Calculated properties

Crystal	Symmetry	Method	Mean atomic volume [Å3/atom]
trigonal molybdenum oxide Mo3O	P-31c, No. 163	DFT-PBEsol	13.0